First-principles data

crystal; system; functional; remark; ΔG‡(25 °C, largest rise from reactants or any earlier minimum) [kJ mol⁻¹]; log10 of the pseudo-first-order Eyring rate constant per bond in s⁻¹ at 25 °C and 1 mol/L etchant
the aqueous cleavage of the Si-Si bond of SiH2(OH)-SiH2SiH3 (a cluster model of silicon) by OH⁻; 3 further explicit waters, etchant at 1 mol/L, associative path; ωB97M-V/C-PCM//B3LYP-D4; this method missed its lab check; 46.3; 4.7